titanium(III) nitride, +2% (001) biaxial strain by LDA -> density of states N(E) averaged over approximately EF ± 0.2 eV 0.410 states/eV per atom, average electron speed at the Fermi level 7.205 10⁵ m/s, total energy per atom referenced to zero strain 15.82 meV atom⁻¹, average in-plane stress (σxx + σyy)/2 (tensile > 0) 13.30 GPa